| Formula | Symmetry | System | Theory | Density of states N(E) averaged over approximately EF ± 0.4 eV [states/eV per atom] |
|---|---|---|---|---|
| PtCo2Ti3GeSi2 | Amm2, no. 38 | - | LDA | 0.767 |
| WNb5Ta2C2N6 | I4mm, no. 107 | - | PBE | 0.420 |
| NiCoSi4 | R-3m, no. 166 | Cu incorporated on the Si sublattice (10-fold site), 1 in 16 | PBE | 0.313 |
| PtSnS2Te2 | P2/m, no. 10 | - | LDA | 0.301 |